HfO4Zr [Pc], W_Hf-F_O, polar orthorhombic phase, Hf and Zr in alternate (001) planes, charge +1, spin 1, on the O site with 2 Hf and 1 Zr at a mean 2.11 Å, about C1 symmetry, nucleus: W with 6 O at 2.02 to 2.22 Å and 1 F at 2.14 Å, part of the defect and with the most spin | HSE06 | N↑ − N↓ in the atom's Voronoi cell: 1.530 electrons | l = 0 projected spin population in the atom's PAW sphere: 0.069 electrons | p-orbital spin population in the atom's PAW sphere: 0.006 electrons | d contribution to the site's PAW-sphere spin magnetisation: 1.466 electrons | f-orbital spin population in the atom's PAW sphere: 0.001 electrons
diamond cubic Si [Fd-3m], Ag on Si's site, charge +1, spin 1, about Cs symmetry, nucleus: Si with 4 Si at 2.34 to 2.38 Å, 6.09 Å from the atom with the most spin | DD-PBE0 on HSE06 geometries (remark: the ground state is unsure) | N↑ − N↓ in the atom's Voronoi cell: 0.018 electrons
4H-CSi, Ti_Si-Si_C, 4H polytype, charge +1, spin 1/2, on the quasi-cubic site of C and the quasi-cubic site of Si, about C3v symmetry, nucleus: Ti with 4 C at 1.97 to 2.16 Å and 4 Si at 2.49 to 2.57 Å, part of the defect, 2.49 Å from the atom with the most spin | r2SCAN on HSE06 geometries | N↑ − N↓ in the atom's Voronoi cell: 0.192 electrons
m-HfO2, Y_Hf-N_O, charge -1, spin 1/2, on the O site with 4 Hf at a mean 2.20 Å, about C1 symmetry, nucleus: Y with 6 O at 2.14 to 2.32 Å and 1 N at 2.45 Å, part of the defect, 2.45 Å from the atom with the most spin | HSE06 (remark: this charge is never the stable one) | N↑ − N↓ in the atom's Voronoi cell: 0.034 electrons | l = 0 projected spin population in the atom's PAW sphere: 0.003 electrons | p-orbital spin population in the atom's PAW sphere: 0.028 electrons | d contribution to the site's PAW-sphere spin magnetisation: 0.030 electrons | f-orbital spin population in the atom's PAW sphere: 0.007 electrons
m-O2Zr, Nb_Zr-F_O, charge +1, spin 1/2, on the O site with 3 Zr at a mean 2.09 Å, about C1 symmetry, nucleus: Nb with 6 O at 1.99 to 2.22 Å and 1 F at 2.23 Å, part of the defect and with the most spin | PBEsol on HSE06 geometries | N↑ − N↓ in the atom's Voronoi cell: 0.701 electrons
GaP, P_Ga, charge +1, spin 1/2, about C3v symmetry, nucleus: P with 4 P at 2.25 to 2.57 Å, part of the defect, 2.57 Å from the atom with the most spin | HSE06 | N↑ − N↓ in the atom's Voronoi cell: 0.173 electrons | l = 0 projected spin population in the atom's PAW sphere: 0.101 electrons | p-orbital spin population in the atom's PAW sphere: 0.048 electrons | d contribution to the site's PAW-sphere spin magnetisation: 0.003 electrons
alpha-quartz SiO2 [P3221], C on O's site next to S on O's site, charge +1, spin 1/2, about C1 symmetry, nucleus: S with 1 C at 1.76 Å and 2 Si at 2.18 to 2.27 Å, part of the defect, 1.76 Å from the atom with the most spin | DD-PBE0 on HSE06 geometries | N↑ − N↓ in the atom's Voronoi cell: 0.082 electrons
AsGa, Si_As-Ga_As, charge 0, spin 1/2, about C1 symmetry, nucleus: Si with 4 Ga at 2.36 to 2.45 Å, part of the defect, 4.09 Å from the atom with the most spin | r2SCAN on HSE06 geometries (remark: sensitive to the k-mesh) | N↑ − N↓ in the atom's Voronoi cell: 0.008 electrons